| compound | space group | case | theory | remark | energy relative to the FM-initialized state [meV per Mn atom] |
|---|---|---|---|---|---|
| ZnMnBa2O2SeS | No. 156 | alternating spin-up and spin-down (0001) planes | HSE06 | doubtful: it includes the strain energy of another functional's geometry | 0.02 |
| SnMn2ZnO6 | No. 146 | non-spin-polarized | r²SCAN | - | 2122 |
| Al2Mn3B2 | No. 65 | alternating spin-up and spin-down (001) planes | LDA | doubtful: it includes the strain energy of another functional's geometry | 8.96 |
| NaMnSi2O6 | C2/c | no spin | PBEsol | - | 1375 |
| NbMnO3 | No. 167 | non-spin-polarized | BEEF-vdW | doubtful: it includes the strain energy of another functional's geometry | 2685 |
| AlPd3Mn2 | No. 99 | non-spin-polarized | PBEsol | doubtful | 575.9 |
| Pt9MnHf2 | No. 123 | non-spin-polarized | AM05 | doubtful: it includes the strain energy of another functional's geometry | 1947 |
| Rb2MnF6 | P63mc | no spin | PBEsol | - | 1963 |
| MnGaLi2Se4 | No. 10 | alternating spin-up and spin-down (100) planes | r²SCAN | doubtful: it includes the strain energy of another functional's geometry | 78.98 |
| AlMn4C2As | No. 187 | non-spin-polarized | RPA@PBEsol | doubtful: it includes the strain energy of another functional's geometry | 166.5 |
| Mn2GaLiO6 | No. 146 | non-spin-polarized | r²SCAN | - | 1935 |
| LaMnSiN | P4/nmm | no spin | HSE06 | doubtful: it includes the strain energy of another functional's geometry | 1135 |
| Pt6MnLi5 | No. 71 | non-spin-polarized | AM05 | doubtful: it includes the strain energy of another functional's geometry | 901.9 |
| monoclinic bismuth manganese trioxide | No. 15 | alternating spin-up and spin-down (100) planes | AM05 | doubtful: it includes the strain energy of another functional's geometry | 125.6 |
| MnZr5Sb3 | No. 193 | non-spin-polarized | MS-B86bl | doubtful: it includes the strain energy of another functional's geometry | 168.0 |
| MnBaCO3F2 | No. 176 | alternating spin-up and spin-down (0001) planes | PBE0-1/3 | doubtful: it includes the strain energy of another functional's geometry | 0.02 |